NH2/H-terminated Si(100)-(2×1) (one of each per dimer, all NH2 on the same side of the dimer row), band of the scissor of NH2 bonded to Si (4 modes per cell) at the reacting site before the step N-H* + MoO2Cl2 → N-MoO2Cl* + HCl, 1.2 nm² per periodic cell by PBEsol (remark: not checked against measurements; rough, from few k-points) -> infrared intensity (per cell, summed over both in-plane directions) 37 km/mol
α-cristobalite SiO2(101) with 4.9 single silanols per nm², band of the Si-H stretch of SiH2 bonded to two O (2 modes per cell) at the reacting site after the step O-SiH2I* + H2O → O-SiH2(OH)* + HI (earlier: SiH2I2 binds at O-H and loses I as HI), 1.6 nm² cell by rev-vdW-DF2 (remark: not checked against measurements; the product may have lower forms) -> infrared intensity (per cell, field normal to the surface) 50 km/mol